With RPBE, we obtain for the (001) surface plane of AcPdBiSb (P4/nmm, no. 129) a RPBE molecular adsorption energy of CH4 of -0.07 eV and a RPBE dissociative adsorption energy of CH4 (adjacent fragments) of 1.11 eV.

With DFT-r2SCAN, we obtain for 1T-Sc2CCl2 (P-3m1, no. 164) a crystallographic density Dx of 3.06 g/cm3, a decomposition energy (negative if stable) of -61 meV atom⁻¹ and a cohesive energy per atom of 5.48 eV/atom.

With r2SCAN+rVV10, we obtain for Tl3TaTe4 (I-43m, no. 217) a formation energy of -0.35 eV/atom.

Calculations on the (210) surface plane of MgNiAs (Pnma, no. 62) with RPBE yield a Cl adsorption energy (RPBE) of -0.97 eV.

Calculations on the (112) surface plane of BaPt2As2 (P4/nmm, no. 129) with DFT-r2SCAN yield an E_vac − EF of 3.63 eV.

Calculations on the (130) surface of BaSb2 (Cmcm) with DFT-PBE (remark: perhaps lowered by a distortion) yield a γ_surf of 0.26 J/m².

Calculations on OV (q = 0) in 3C-SiC with strain components (+2%, +2%, +1.5%) with our DFT code (r2SCAN) yield a ZPL of 1.287 eV, a HR parameter S of 1.80 and a Stark difference dipole along z of -1.86 D.

With DFT-r2SCAN, we obtain for Ca3Ni7B2 (R-3m, no. 166) a crystallographic density Dx of 5.79 g/cm3, a cohesive energy per atom of 4.58 eV/atom and a total density of states (TDOS) at EF of 0.21 per eV per atom.

With VASP (PBEsol), we obtain for c-BN with 10^19.78 cm⁻³ of Be incorporated during growth (1700 °C, anion share 1, 10^−1 bar hydrogen) and a subsequent anneal at 700 °C (remark: hydrogen from H2 or its compound with the anion, whichever gives it the lower chemical potential) an acceptor ionization energy of 0.174 eV.

With an estimate of Eu²⁺'s light (r2SCAN+U ΔSCF and a learned potential's force constants), we obtain for BaCaSiS4 (Pnma) a predicted Stokes shift ΔS for Eu²⁺ of 0.43 eV and an estimated Eu(II) PL linewidth at T = 300 K of 256 meV.

With DFT-r2SCAN, we obtain for ScRe2BC (Cmcm, no. 63) a volume of 12.5 Å^3/atom.

Calculations on V2Co2B6H (Amm2, no. 38) with DFT-r2SCAN yield a formation energy of -0.42 eV/atom.

Calculations on Li3Sr3Si2P2 (R3m, no. 160) with DFT-r2SCAN yield a formation energy of -0.76 eV/atom.

With VASP (PBE, initial state), we obtain for H3C–Si–O–Si(NH)–SH dimers a ΔBE(N 1s) of -0.16 eV and a Si 2p CLS (right atom) of 0.81 eV.

Calculations on a solid solution of 20 mol% MgTe in ZnTe, Li-doped at a level of 10^17 cm⁻³, grown under hydrogen (10^−1 bar, 800 °C, anion share 1) and thermally annealed at 500 °C with VASP (PBEsol with hybrid band edges) yield a solid solubility as log10(atoms/cm³) of 20.77 and a supersaturation (μ − μ_sat) of -0.796 eV.

With r2SCAN broken-symmetry total energies, we obtain for the NV⁻ defect in diamond containing 0.55% carbon-13 and strained by (+0.5, +0.5, 0)% an energy of the spin-zero state above the triplet of 0.29 eV.